Simulation summary

Q: What does PBE give for the (010) surface of monoclinic ordered Co<sub>2</sub>Hf<sub>0.5</sub>Zr<sub>0.5</sub>Si<sub>2</sub> (C2/m) (5.6 Å film)?
A: The density of states within about 0.2 eV of the Fermi level is 1.017 states/eV per atom.

Task: estimate the LDA result for tetragonal platinum nickel silicide PtNiSi<sub>2</sub> (P4mm).
Answer: energy of formation -0.6 eV/atom

Q: What does PBE give for a two-dimensional (2D) nanosheet of monoclinic niobium tungsten selenide NbWSe<sub>4</sub> (C2/m) (2 layers)?
A: The calculated band gap is 0.0 eV.

Q: What does LDA give for a two-dimensional (2D) nanosheet of hexagonal BN (P-6m2) (1 layer)?
A: The cleavage energy is 0.2 J/m2.

Q: What does PBE give for the (11-20) surface of Cd2HgSeTe2 (P3m1) (6.7 Å film) (remark: doubtful: it includes the strain energy of another functional's geometry)?
A: The surface energy is 0.2 J/m2.

Q: What does r2SCAN give for the (11-20) surface of hexagonal ordered Hf<sub>0.5</sub>Zr<sub>0.5</sub> (P-6m2) (9.5 Å film)?
A: The work function is 3.1 eV.

Task: estimate the PBEsol result for the (100) surface of matlockite (PbFCl) (P4/nmm) (10.2 Å film).
Answer: surface energy 0.3 J/m2

Task: estimate the LDA result for PdNiSi2 (Pmn21).
Answer: density of states within about 0.2 eV of the Fermi level 0.248 states/eV per atom